Calculated properties

| Compound | Space group | Functional | Remark | Result |
|---|---|---|---|---|
| Li2SeCl6 | No. 148 | hybrid DFT (HSE06) | - | calculated band gap 3.85 eV |
| MgRhIn4 | No. 140 | DFT (r2SCAN) | metallic, and in good metals electrons carry most of the heat | bulk over shear modulus 3.55; longitudinal sound speed 3.62 km/s; transverse sound speed 1.64 km/s; mean sound speed 1.85 km/s; Debye temperature 197 K; minimum lattice thermal conductivity 0.49 W/(m K) |
| Sr3Ag7Zn2 | R-3m | DFT (r2SCAN) | - | interband ε2 (3 eV) 2.6; interband ε2 (5 eV) 4.2 |
| Bi2FeO(SeO3)2Cl3 | No. 11 | r2SCAN+U+rVV10 | - | calculated least direct gap 2.33 eV; calculated band gap with spin-orbit coupling 2.21 eV |